MnFeCo2 (Imm2); DFT (PBEsol); average volume per atom 11 Å^3/atom
Ag2AlGaTe4 (I-4); PET-OMAD-S+D3(BJ) (machine-learned potential); Voigt–Reuss–Hill shear modulus 16.15 GPa; E_VRH 43.96 GPa; elastic constant C11 67.99 GPa; elastic constant C12 46.86 GPa; elastic constant C13 46.16 GPa; elastic constant C33 61.26 GPa